DFT results

compound, case, functional, remark, mean initial-state W 4f binding-energy shift (relative to the mean line inside the electrode) [eV], lowest initial-state W 4f binding-energy shift (relative to the mean line inside the electrode) [eV], highest initial-state W 4f binding-energy shift (relative to the mean line inside the electrode) [eV]
W(110)/amorphous HfO2/W(110) with an excess of 6.2 O atoms nm⁻², model's 3 W atoms bonded to five W and three O in the electrode in a stack, PBEsol on r2SCAN geometries, "atoms' shifts narrowly missed their lab check; one small model of the interface; the stack has a lower, rebuilt form", 0.73, 0.59, 0.85